- polar-face SiO$_{2}$/4H-SiC interface model 3, C atom (bonded to 1 P at 1.92 Å and 3 Si at 1.92 to 1.95 Å; bonded to the added P; 1.2 Å into the 4H-SiC from the interface at the Si face (0001) of 4H-SiC) at a Si dangling bond (backed by three C) with P in place of the Si (charge 0; 0.5 Å into the 4H-SiC from the interface at the Si face (0001) of 4H-SiC) in a stack: HSE06 (remark: one small model of the interface) q$_{IAO}$(C) in the ground state -0.95 e